Computed values

DFT-r2SCAN predicts that InGa3Al2As6 (space group P3m1) (remark: without LO-TO splitting) has a highest phonon wavenumber at q = 0 (without LO–TO splitting) of 376 1/cm.